Simulation summary

| formula | space group | system | functional | remark | E_form [eV atom⁻¹] | lab value |
|---|---|---|---|---|---|---|
| Pt₄RuZn | P4/mmm | - | PET-OMat-S (machine-learned potential) | - | -0.2 | - |
| ScF3 | P63/mmc | - | r²SCAN | - | -4.0 | ScF3 (ReO3 type, Pm-3m): formation enthalpy = -1585.3 kJ/mol, or -4.1076 eV/atom (298 K) |
| Hf₅Zn₃ | P4/mmm | - | rSCAN | doubtful: it includes the strain energy of another functional's geometry | -0.2 | - |
| Ag₂CdO₄Pb | P2/m | - | r²SCAN | - | -0.7 | - |
| C₅H₄N₂O₃Se₂ | P-1 | - | rVV10 | - | -0.4 | - |
| Ba₅Ca₂Sr₃Zn₂ | I4mm | I4mm-ordered, unlike-pair fraction 47% | PBEsol | - | 0.0 | - |
| Mo₂Se₁₀Sn₃ | C2/m | - | PET-MAD-S 1.6 (machine-learned potential) | doubtful: it includes the strain energy of another functional's geometry | -0.4 | - |
| Hf₁₀In₆N | P-31m | - | r²SCAN | - | -0.4 | - |